Computed values

* Ti4Sr4Ge5O22 (P21/c): DD-r²SCANH with spin-orbit coupling calculated band gap 5.02 eV
* TlCl (Cmcm): DFT-HSE06 calculated band gap 3.02 eV; vs experimental value: TlCl (cubic, Pm-3m): band gap 3.2 eV
* SnW3 (P4/nmm): DFT-r2SCAN calculated band gap 0.00 eV
* Sc7HfV7O28(CO4) (Fmm2): DFT-HSE06 calculated band gap 3.77 eV
* MgRhGa2 (Fm-3m): DFT-r2SCAN calculated band gap 0.00 eV
* Nb4K4B7AsO24 (P1): DFT-HSE06 calculated band gap 4.45 eV
* Hf3In2B4 (P-6m2): DFT-r2SCAN calculated band gap 0.00 eV
* ZrRaO3 (Pm-3m): DFT-HSE06 calculated band gap 4.71 eV
* Be4BO4N (R3m): HSE06+D3 calculated band gap 7.03 eV
* BeCN2 (Pnma): DFT-HSE06 calculated band gap 3.29 eV
* Al30MnGeO48 (P1): DFT-HSE06 calculated band gap 4.24 eV
* Ca3ZnMnO6 (R-3c): DFT-HSE06 calculated band gap 4.29 eV